First-principles data

HSE06 on r2SCAN geometries predicts that an O atom (bonded to 1 In, 1 Ga and 1 Zn; 3.47 Å from the defect) at interstitial H (charge +1; as a hydroxyl; nearest metals Ga at 2.3 Å, Zn at 2.5 Å, Zn at 2.6 Å, Ga at 2.6 Å and Zn at 2.8 Å) in amorphous InGaZnO4 (cooled at 270 K/ps) (remark: such values missed their lab check; a learned potential made the glass; includes a lasting rearrangement of the glass) has a ¹⁷O NMR quadrupolar coupling parameter C_Q of 4.50 MHz.